We ran r2SCAN+D4 on Sb$_{2}$PSe$_{2}$ (space group C2/m) and found that its total magnetic moment per atom is 0.00 μ_B/atom.